Computed values

We ran HSE06-D3(BJ)//r2SCAN+rVV10 with a CCSD(T) cluster correction on the reaction AsH3(g) + Cl* → AsH2* + HCl(g) (exchange with a surface group; the two bonds swap partners) at a surface Si atom on chlorine-terminated Si(110) surface (simulation cell of area 1.25 nm²) (remark: not checked against measurements; includes the strain of a crowded layer) and found that its transition-state energy above the adsorbed reactants is 3.31 eV and its energy of the activated complex with the isolated reactants taken as zero is 3.13 eV.
When the reaction Ru(PhEt)(Et-chd) → Ru(PhEt)* + Et-chd (Ru(PhEt)(Et-chd) = (1-ethyl-1,4-cyclohexadiene)(ethylbenzene)ruthenium) on a-Al2O3 slab with 7.2 surface OH per nm² (supercell area of 1.11 nm²) is calculated with r2SCAN+rVV10 (remark: this method missed its lab check on barriers; a lower path may exist; from a constrained structure, not a true saddle; one patch of a glass that a learned potential made; the slab has a lower form), the ΔE‡ (from the adsorbed state) is 2.57 eV and the transition-state level, with the zero of energy at the separated reactants is 1.36 eV.
We ran HSE06-D3(BJ)//r2SCAN+rVV10 on the etch step H2O2(g) → H2O (near the surface, with no covalent bond to it) + O (on the site's own Ge and its neighbour Si), with the surface's Ge-Si (the named bond) parted (the first reaction of H2O2 near the Ge-Si dimer bond of (*Si)2(*SiH)GeH) on Si0.5Ge0.5(100)-(2×1), with one H on each dimer atom (at a site where one Si atom starts bonded to H at 1.49, Ge at 2.38, Ge at 2.39, Ge at 2.44 Å, 1.22 nm² cell) (remark: r2SCAN+rVV10 missed its lab check on barriers; another bond may react more easily; one random arrangement of the alloy) and found that its ΔE‡ relative to the adsorbed state is 1.06 eV, its relative energy of the transition state, with the separated reactants as zero is 0.84 eV, its reverse activation energy is 5.42 eV and its overall energy barrier (largest energy rise from any state to any later state) is 1.06 eV.
We ran ωB97M-V//r2SCAN+rVV10 on the reaction pyrrole → NC4H4* + H* (by N-H scission, opening one of the surface's Si-O bonds) on a-SiO2 slab with 4.1 surface OH per nm² (supercell area of 1.45 nm²) (remark: r2SCAN+rVV10 missed its lab check on barriers; one patch of a glass that a learned potential made; the adsorbed and transition states count from slightly different forms of the surface; the slab has a lower form) and found that its ΔE‡ (from the adsorbed state) is 2.31 eV.
We ran r2SCAN+rVV10 on the etch step (*N)2(*NH)SiH + HF(g) + H2O(g) → (*N)2SiHF···*NH2 + H2O(g) (HF adding across the Si-N back bond (to *NH), with H2O as the proton's relay) on β-Si3N4(0001) with 6.0 NH2 and 6.0 NH per nm² (1.50 nm² cell) (remark: this method missed its lab check on barriers) and found that its intrinsic activation barrier (referenced to the adsorbed reactants) is 0.82 eV, its transition-state energy minus the sum of the isolated reactant energies is -0.38 eV, its ΔE‡_rev (adsorbed products → TS) is 0.38 eV and its effective activation energy E_a,eff (largest rise from any state to any subsequent state, desorption included) is 1.12 eV.
We ran HSE06-D3(BJ)//r2SCAN+rVV10 on the reaction C4H10O3P* + H2O → BuPO3H2 + OH* at a full inhibitor layer of butylphosphonic acid (bound by BuPO3H2 + OH* → PC4H10O3* + H2O; 3.3 per nm²) on amorphous HfO2 with 6.7 OH per nm² (1.19 nm² cell) (remark: r2SCAN+rVV10 missed its lab check on layers' densities and losses; includes a rearrangement of the surface; one patch of a glass that a learned potential made; the saddle may be that of another motion) and found that its ΔE‡ (from the adsorbed state) is 0.97 eV.